{"compound": "trigonal PbSi2CGe2", "space_group": "P3m1", "system": "+1% (11-20) biaxial strain", "method": "r2SCAN+rVV10", "density of states within about 0.2 eV of the Fermi level [states/eV per atom]": 0.047, "energy relative to the unstrained cell [meV/atom]": 2.339, "mean in-plane stress, positive in tension [GPa]": 1.851}
{"compound": "rhombohedral Ga3Zn3Hf", "space_group": "R-3m", "method": "PET-MAD-S 1.6 (machine-learned potential)", "shear modulus (Hill average) [GPa]": 46.93, "Young's modulus (Hill average) [GPa]": 118.6, "elastic constant C11 [GPa]": 167.0, "elastic constant C12 [GPa]": 53.21, "elastic constant C13 [GPa]": 42.36, "elastic constant C33 [GPa]": 145.6}
{"compound": "γ-molybdenum monocarbide", "space_group": "P-6m2", "system": "+2% (0001) biaxial strain", "method": "PET-OMAD-S (machine-learned potential)", "volume [Å³ per atom]": 10.5}
{"compound": "In5P4As", "space_group": "I-4", "method": "DFT-HSE06", "calculated smallest direct gap [eV]": 1.167}
{"compound": "tetragonal NbRb3O4", "space_group": "I4/mmm", "method": "optB88-vdW", "formation energy [eV per atom]": -1.95}
{"compound": "trigonal ordered CdSe0.5Te0.5", "space_group": "P3m1", "method": "DFT-PBEsol", "bulk modulus [GPa]": 46}
{"compound": "LaGaAl", "space_group": "P63/mmc", "method": "DFT-HSE06", "volume [Å³ per atom]": 24.7}
{"compound": "Bi2O2S", "space_group": "Pnnm", "method": "DFT-HSE06", "remark": "without LO-TO splitting", "highest zone-center phonon frequency [cm⁻¹]": 565}
{"compound": "GdCuO2", "space_group": "P63/mmc", "system": "-2% biaxial strain in the (0001) plane", "method": "DFT-PBEsol", "volume [Å³ per atom]": 15.3}
{"compound": "trigonal W5Nb", "space_group": "P-3m1", "method": "DFT-r2SCAN", "volume [Å³ per atom]": 16.2}
{"compound": "anti-rutile dititanium nitride", "method": "PET-OMAD-S (machine-learned potential)", "remark": "without LO-TO splitting", "highest zone-center phonon frequency [cm⁻¹]": 633}
{"compound": "tetragonal HgGa2Se4 (mercury selenogallate)", "space_group": "P-42m", "method": "PBEsol+D3(BJ)", "volume [Å³ per atom]": 24.5}
{"compound": "rhombohedral BiZn3Ca3P2H3", "space_group": "R3", "method": "PET-OMat-S (machine-learned potential)", "bulk modulus [GPa]": 48}
{"compound": "trigonal SnNaAs", "space_group": "P3m1", "method": "DFT (LDA)", "bulk modulus [GPa]": 31}
{"compound": "trigonal Cd2MgS3", "space_group": "P-3m1", "method": "DFT-r2SCAN", "lattice constant a [Å]": 3.802, "lattice constant c [Å]": 9.332, "density [g/cm³]": 4.907, "mean distance to the nearest neighbour [Å]": 2.674}
{"compound": "monoclinic CdK2SiS4", "space_group": "C2", "method": "DFT-PBEsol", "remark": "doubtful: it relaxed to a cell whose proportions differ from the given one's by over 8%", "calculated smallest direct gap [eV]": 2.816}
{"compound": "trigonal AlSi2HS", "space_group": "P3m1", "method": "rev-vdW-DF2", "remark": "without LO-TO splitting", "highest zone-center phonon frequency [cm⁻¹]": 2089}
{"compound": "cubic RuV3N", "space_group": "Pm-3m", "method": "DFT-HSE06", "volume [Å³ per atom]": 11.5}
{"compound": "triclinic CuO2F6", "space_group": "P-1", "system": "P = 1 GPa", "method": "HSE06+D3(BJ)", "net magnetic moment [μB per atom]": 0.11}
{"compound": "Rh3AgGa2", "space_group": "P2/m", "method": "DFT-r2SCAN", "density [g/cm³]": 10.85, "mean distance to the nearest neighbour [Å]": 2.577, "lattice constant a [Å]": 4.396, "lattice constant b [Å]": 2.990, "lattice constant c [Å]": 6.833, "β of the conventional cell [°]": 108.7}
{"compound": "orthorhombic InRh5CoMo", "space_group": "Pmmm", "method": "DFT-r2SCAN", "remark": "without LO-TO splitting", "highest zone-center phonon frequency [cm⁻¹]": 242}
{"compound": "hexagonal Zn3PtY3Si2", "space_group": "P-62m", "method": "DFT-r2SCAN", "resistivity at 300 K [μΩ cm]": 67.1}
{"compound": "orthorhombic AuLaSrSTe2", "space_group": "Cmcm", "system": "-0.8% (001) biaxial strain", "method": "DFT-PBEsol", "remark": "without LO-TO splitting", "highest zone-center phonon frequency [cm⁻¹]": 235}
{"compound": "tetragonal ordered MgSe0.5Te0.5", "space_group": "P4/mmm", "system": "+1.12% [100]/[001] shear strain", "method": "MS2", "energy relative to the unstrained cell [meV/atom]": 0.340, "shear stress [GPa]": 0.415}
{"compound": "GaBNP", "space_group": "Pmc21", "method": "PET-OMAD-S (machine-learned potential)", "shear modulus (Hill average) [GPa]": 97.85, "Young's modulus (Hill average) [GPa]": 244.4, "Poisson's ratio (Hill average)": 0.249, "Vickers hardness (empirical estimate) [GPa]": 14.78, "longitudinal speed of sound in a polycrystal [km/s]": 8.093, "transverse speed of sound in a polycrystal [km/s]": 4.679}
{"compound": "monoclinic CuAuRb2Se2", "space_group": "C2/m", "system": "uniaxially strained by +2% along [001]", "method": "DFT-r2SCAN", "lattice constant a [Å]": 15.18, "lattice constant b [Å]": 5.105, "lattice constant c [Å]": 5.366, "density [g/cm³]": 4.707, "mean distance to the nearest neighbour [Å]": 2.702, "shortest distance from Rb to its first shell of neighbours [Å]": 3.463}
{"compound": "cubic ordered Rb0.5K0.5Br", "space_group": "Fm-3m", "method": "WC+SOC", "calculated smallest direct gap [eV]": 3.938}
{"compound": "ScMnAsO", "space_group": "P4/nmm", "system": "-0.5% biaxial strain in the (001) plane", "method": "DFT-r2SCAN", "strain normal to the (001) plane [%]": 0.413}
{"compound": "monoclinic ordered Sr0.75Ca0.25Ag2", "space_group": "Cm", "method": "DFT-r2SCAN", "mean distance from Ca to its 16 nearest neighbours [Å]": 3.531, "mean distance from Sr to its 16 nearest neighbours [Å]": 3.547}
{"compound": "tetragonal PtPd3GeSi3", "space_group": "P4mm", "method": "DFT-r2SCAN", "density [g/cm³]": 9.447, "mean distance to the nearest neighbour [Å]": 2.602, "lattice constant a [Å]": 2.985, "lattice constant c [Å]": 13.24, "mean distance from the Pd site to its 14 nearest neighbours [Å]": 2.885}
{"compound": "R-diniobium pentoxide", "method": "G0W0+BSE", "binding energy of the lowest direct exciton [eV]": 0.983, "refractive index at 589 nm with excitons": 2.250, "measured": "Nb2O5 (B, C2/c): refractive index 2.64 (at 632.8 nm)"}
{"compound": "orthorhombic TiZrNa2RbCsO6", "space_group": "Amm2", "method": "DFT-r2SCAN", "formation energy [eV per atom]": -2.68}